## CH3N(CH)CH2CH2N(CH3)CH3 adsorbed on Al/Co-terminated CoAl(110)
optB88-vdW//rev-vdW-DF2 results
remark: the same calculation in rev-vdW-DF2 missed its lab check; some starts fell apart, so it may be short-lived
formation energy (against CH4(g), NH3(g) and H2(g)): 4.97 eV

## O-site N dopant in a-Ga₂O₃, at an O site originally bonded to Ga at 1.82 Å, Ga at 1.84 Å, Ga at 1.89 Å, Fermi level at the conduction band minimum, against ½N2 and ½O2
HSE06 results
remark: a learned potential made the glass; not checked against measurements, and a related check on crystals missed; a single hole may be bound too weakly; one site in one model
formation energy (charge 0): 4.71 eV

## Ta(NH₂)I adsorbed on (101̄1)-oriented ε-TaN terminated by nitrogen atoms
RPBE//rev-vdW-DF2 results
remark: the same calculation in rev-vdW-DF2 missed its lab check
formation energy (against Ta(s), HI(g), NH3(g) and H2(g)): -2.43 eV

## Al(N(CH3)2)(EtCp) adsorbed on Al-terminated RuAl(100)
optB88-vdW//rev-vdW-DF2 results
remark: the same calculation in rev-vdW-DF2 missed its lab check
formation energy (against Al(s), CH4(g), NH3(g) and H2(g)): 6.50 eV

## N-for-O substitution in amorphous In-Ga oxide with 2 In to every 1 Ga, at an O site originally bonded to Ga at 1.90 Å, In at 2.03 Å, In at 2.18 Å, Fermi level at the conduction band minimum, against ½N2 and ½O2
HSE06 results
remark: a learned potential made the glass; not checked against measurements, and a related check on crystals missed; one site in one model
formation energy (charge +1): 4.87 eV
formation energy (charge -1): 4.69 eV

## Ir(211) with adsorbed BOC(CH₃)(CHC(CH₃)(O))
RPBE//rev-vdW-DF2 results
remark: the same calculation in rev-vdW-DF2 missed its lab check
formation energy (against BH3(g), H2O(g), CH4(g) and H2(g)): 3.25 eV

## interstitial H in a non-crystalline In-Ga-Zn mixed oxide (In:Ga:Zn = 1:1:2 by moles of metal), mean over sites, Fermi level at the conduction band minimum, against ½H2
DD-PBE0 results
remark: a learned potential made the glass; not checked against measurements
formation energy (charge +1): -0.32 eV
formation energy (charge -1, counting only the hydride at -1): 0.56 eV

## interstitial H in a non-crystalline In-Ga-Zn mixed oxide (In:Ga:Zn = 5:1:6 by moles of metal), mean over 8 sites with 1 In + 1 Zn around the site, Fermi level at the conduction band minimum, against ½H2
HSE06 results
remark: a learned potential made the glass; not checked against measurements
formation energy (charge -1, counting only the hydride at -1): 1.38 eV

## SiBrCl2 adsorbed on Si-terminated Mo5Si3(110)
RPBE//rev-vdW-DF2 results
remark: the same calculation in rev-vdW-DF2 missed its lab check
formation energy (against HCl(g), SiH4(g), HBr(g) and H2(g)): -2.24 eV

## interstitial O in a non-crystalline In-Ga-Zn mixed oxide (In:Ga:Zn = 10:1:1 by moles of metal), at a site where it rests at charge 0 as a peroxide ion, with O bonded to In at 2.28 Å, In at 2.28 Å, and O bonded to Ga at 1.92 Å, In at 2.23 Å, In at 2.60 Å, Fermi level at the conduction band minimum, against ½O2
HISS results
remark: a learned potential made the glass; not checked against measurements, and a related check on crystals missed; one site in one model
formation energy (charge 0): 0.93 eV

## an O vacancy holding one H in amorphous In-Ga-Zn oxide (In:Ga:Zn = 4:2:3), mean over 3 sites with 1 In + 1 Ga + 2 Zn around the site, Fermi level at the conduction band minimum, against ½O2 and ½H2
HSE06 results
remark: a learned potential made the glass; not checked against measurements
formation energy (charge +1): 3.28 eV

## Si(CH₃)(OC(CF₃)(CHC(CF₃)(O))) on Cu(111)
optB88-vdW//rev-vdW-DF2 results
remark: the same calculation in rev-vdW-DF2 missed its lab check
formation energy (against CH4(g), SiH4(g), H2O(g), HF(g) and H2(g)): 8.54 eV

## CHCH(C)O/Rh(211)
RPBE//rev-vdW-DF2 results
remark: the same calculation in rev-vdW-DF2 missed its lab check
formation energy (against CH4(g), H2O(g) and H2(g)): 5.36 eV

## atomic H adsorbed on Ru(0001) precovered with 1.3 C6H6 per nm², 1.59 nm² cell
rev-vdW-DF2 results
remark: this method missed its lab check on clean surfaces
formation energy (against H2(g)): -0.63 eV

## Ti(C6H6) adsorbed on Si-terminated C54-TiSi2(111)
RPBE//rev-vdW-DF2 results
remark: the same calculation in rev-vdW-DF2 missed its lab check
formation energy (against Ti(s), CH4(g) and H2(g)): 5.80 eV

## interstitial N₂ molecule in a-InGaZnO of composition In:Ga:Zn = 2:3:1, at a site beside a void where it rests at charge 0 as an N2 molecule, with N bonded to Zn at 2.23 Å, and N bonded to no metal, Fermi level at the conduction band minimum, against N2 gas
HISS results
remark: a learned potential made the glass; not checked against measurements; without dispersion; one site in one model
formation energy (charge 0): 2.15 eV